Computed values

Task: estimate the HSE result for Mg3V2O8 in R-3m.
Answer: computed band gap Eg 5.13 eV
Measurements on Mg3V2O8 (Cmce) find an optical gap of 3.85 eV (fundamental absorption boundary, optical absorption).

Q: What does r²SCAN+rVV10 give for TlAlSe3 in Cc?
A: The compression modulus is 29 GPa.